According to r²SCAN+rVV10, a neutral vacancy on the tellurium sublattice (V_Te) in Zn3CdTe4 in P-4m2, No. 115 has a change of the net moment by a vacancy of 0.00 μB.